DFT results

* AlN(0001), with NH2 on three in four of the top Al atoms and NH3 on the rest, reaction N-H* + MoO2(acac)2 → N-MoO(OH)(acac)2* (MoO2(acac)2 = bis(acetylacetonato)dioxomolybdenum), 1.00 nm² cell: optB88-vdW//r2SCAN+rVV10 (remark: not checked against measurements; other bonds change too; the polar slab has an unscreened field) energy of the adsorbed products relative to the separated reactants, with surface annealing -0.81 eV
* rearranged amorphous Si3N4 with NH2 and NH groups, one impact of a neutral 25 eV Ar atom, incident along the normal, on a line that passes 1.32 Å from N 3.1 Å below the top and 1.86 Å from N 2.8 Å below the top, slab at 0 K, depths below the host's highest atom, negative above it: r2SCAN molecular dynamics (remark: one trajectory, not a mean; a learned potential made the glass) distance from the projectile to the nearest atom at 35.3 fs 1.62 Å, distance from the projectile to the nearest atom at 53.1 fs 2.07 Å, distance from the projectile to the nearest atom at 82.7 fs 2.61 Å, distance from the projectile to the nearest atom at 112.5 fs 2.33 Å, distance from the projectile to the nearest atom at 143.8 fs 2.61 Å, distance from the projectile to the nearest atom at 175 fs 3.29 Å
* InGaZnO4 in a low-density amorphous state at 5.24 g/cm³, In atom (bonded to 5 O at 2.02 to 2.35 Å), melt-quench model no. 5, without defects: r2SCAN with semicore states (remark: such values missed their lab check, which had only other elements; a learned potential made the glass) ¹¹⁵In quadrupolar coupling constant C_Q 261 MHz
* LuPd2Ge in Pnma, r2SCAN structure, axes c < b < a: PBEsol + Boltzmann transport with a constant mean free path (remark: not checked against measurements) Δρ⊥/ρ0 (orbital, averaged over three axes, Bλ = 100 T·nm) 2.7 %, Δρ⊥/ρ0 (orbital, averaged over three axes, Bλ = 1000 T·nm) 68 %, longitudinal orbital MR (three-axis average, field × mean free path = 100 T nm) 1.3 %, longitudinal orbital MR (three-axis average, field × mean free path = 1000 T nm) 22 %
* the gas-phase dissociative ionization e⁻ + InF2I → InFI + F⁺ + 2 e⁻: PBE0-D3(BJ)//ωB97X-D3(BJ) (remark: not checked against measurements) thermodynamic threshold energy at 0 K 21.67 eV
* 4H-silicon carbide in P6_3mc, carbon vacancy, at the k site of C, total magnetic moment 0 μ_B for q = +2 and 1 μ_B for q = +1: hybrid DFT (HSE06) (remark: the carrier changes its orbital on the way; such barriers missed their lab check, and real ones can be far lower) ΔEb for e⁻ capture (Marcus), initial charge state +2 0.33 eV, classical thermal barrier for hole capture from the 1D configuration-coordinate model, starting charge state +1 0.45 eV, activation barrier for capture of a hole at charge +1, Marcus model 0.51 eV
* wurtzite-structure GaN with 16.7% of its cation sites occupied by Y, (0001) film, -3% biaxial strain, one Ga40Y8N48 SQS, single-domain: DFT (r2SCAN) (remark: not checked against measurements) e33 0.62 C/m², e31 -0.72 C/m², e15 -0.56 C/m², effective piezoelectric stress coefficient e31,f of a clamped film -0.94 C/m²
* SiH2 adsorbed on Si0.5Ge0.5(100)-(2×1), with one H on each dimer atom, coverage 0.82 per nm², reacted: its Si on 1 Ge and 1 Si, inserted into a surface bond, and in the surface 1 Ge-Si bond opened: rev-vdW-DF2//r2SCAN+rVV10 (remark: not checked against measurements; one random arrangement of the alloy) adsorption energy of the reacted state relative to the gas-phase molecule (negative if exothermic) -2.96 eV
* gas-phase reaction TaH5 + H2S → TaH4(SH) + H2: ωB97M(2)//PBE0-D3(BJ) (remark: not checked against measurements; the reactants first form a complex; the barrier from the reactants' complex may be much higher) ΔH‡ (298 K), one step, relative to separated reactants -14.1 kJ/mol
* Σ51 (551)[1-10] symmetric tilt grain boundary in fluorite CoSi2: PBEsol + Landauer transport (remark: the same calculation in r2SCAN missed its lab check on pure metals' clean boundaries; may include another fault beside the boundary; a lower structure may exist; may depend on the cell's size) area-specific resistance 2.02 fΩ m², mean electron reflection probability 62.0 %, Landauer–Büttiker conductance per unit area 0.3070 ×10¹⁵ S/m²
* decomposition of adsorbed CH3NCH to adsorbed CH3N and adsorbed CH on Al-terminated θ-CuAl2(001): r2SCAN+rVV10//rev-vdW-DF2 (remark: the same calculation in rev-vdW-DF2 missed its lab check) energy barrier for the surface reaction from the adsorbed initial state 1.19 eV
* pre-reaction complex for the gas-phase abstraction reaction RhCl(CO)2 + SiH3 → Rh(CO)2 + SiH3Cl, doublet spin state: ωB97X-D3(BJ) ΔS with respect to the free reactants at 298 K and 1 bar -139.8 J/(mol K), Rh–Si bond length (additional bond between the reactants) 2.31 Å, Mayer bond index of the additional Rh–Si bond joining the two reactants 0.95, Hirshfeld charge of the first reactant fragment 0.02 e, sum of atomic spin populations over the first reactant 0.95
* silicon, zirconium at an interstitial site, charge +1, spin 3/2, about Td symmetry, nucleus: Si with 4 Si at 2.35 to 2.36 Å, 5.96 Å from the atom with the most spin, mean of 12 alike: r2SCAN on HSE06 geometries spin density integrated over the atom's Voronoi cell 0.008 electrons
* rutile TiO2 supercell (8 formula units) with 1 Sn substituting for Ti, (110) thin film at an equibiaxial strain of -2%, C2/m phase, axes of the rutile prototype with a ≤ b: PBEsol on r2SCAN+rVV10 geometries (remark: this method missed its lab check) optical dielectric constant ε_opt (E ∥ a) 6.60, relative permittivity at optical frequencies for E ∥ b 6.60, high-frequency dielectric constant along c 7.78
* Rh in Fm-3m, (401) surface, unreconstructed, vicinal to (100): DFT-PBEsol (remark: not checked against measurements) workfunction 4.9 eV; vs experiment: Rh (fcc, Fm-3m): work function 4.75 eV (polycrystal)
* AuAl2 in Fm-3m, Cl migration by the interstitial mechanism, under 1 bar each of HCl and H2, as if the solution stayed dilute and no compound formed: r2SCAN + harmonic transition-state theory (remark: not checked against measurements; the barrier differs much at the rougher settings that chose the path; reaching this path from the most stable site may cost more) log10 P (permeability in atoms/m/s, T = 100 °C) -30.4, log10 P (permeability in atoms/m/s, T = 400 °C) -9.0, log10 P (permeability in atoms/m/s, T = 800 °C) 0.9